compound  case  method  shortest N(adsorbate)-Cu(surface) bond length [Å]
NH₂ on clean Cu(111)  coverage 1.14 × 10¹⁴ cm⁻², molecular state  RPBE  2.00